triclinic Nb3O10V (P1) by LDA+U (remark: doubtful: it includes the strain energy of another functional's geometry) -> enthalpy of mixing ΔH_mix from the C2/m end members Nb2O5 and V2O5 14.72 meV/atom